Calculated properties

1. hydrogen-passivated germanium (110) surface outside the reaction site, reaction CH3* + H* → CH4(g) (recombinative desorption) at two top atoms that face each other across a trough (Ge-CH3 and Sn-H), surface supercell of 1.36 nm²: rev-vdW-DF2//r2SCAN+rVV10 (remark: r2SCAN+rVV10 missed its lab check on barriers) E_act, measured from the start of the reaction coordinate 1.84 eV, ΔE‡_rev (adsorbed products) 1.43 eV
2. reaction Mo(C6H6)2(g) + 4 SiH3Cl(g) → MoSi2(s) + C6H6(g) + 2 SiCl2(g) + 3 C2H2(g) + 6 H2(g): rev-vdW-DF2 (remark: this method missed its lab check, putting depositions too far uphill) reaction energy (electronic) 6.49 eV, ΔG at 200 °C with each gas at 1 bar 1.31 eV, ΔG at 300 °C with each gas at 1 bar 0.35 eV, ΔG at 400 °C with each gas at 1 bar -0.63 eV
3. amorphous InGaZnO4 generated with a cooling rate of 3 K/ps, O atom (neighbours Ga at 1.77 Å (which has 3 O), Zn at 1.96 Å (4 O), In at 2.19 Å (5 O); 3.48 Å from the defect) at an O vacancy (charge +2; the missing O was bonded to 1 Ga and 2 Zn; nearest metals Zn at 2.2 Å, Ga at 2.7 Å, Zn at 2.8 Å, Zn at 3.0 Å and Ga at 3.5 Å): LAK ΔSCF on r2SCAN geometries (remark: not checked against measurements; a learned potential made the glass; includes a lasting rearrangement of the glass; without the cell's charged background, about 0.2 eV higher per unit of positive charge) O 1s XPS binding energy shift vs. the mean over O atoms in the defect-free film 0.62 eV
4. a single N adatom on Nb(110): transition-state theory on r2SCAN+rVV10 (remark: this method missed its lab check on barriers) per-path rate constant for hopping in the lowest-barrier direction at 25 °C 1.7e-09 s⁻¹, per-path rate constant for hopping in the lowest-barrier direction at 100 °C 3.7e-05 s⁻¹, per-path rate constant for hopping in the lowest-barrier direction at 250 °C 3.4 s⁻¹, per-path rate constant for hopping in the lowest-barrier direction at 400 °C 1900 s⁻¹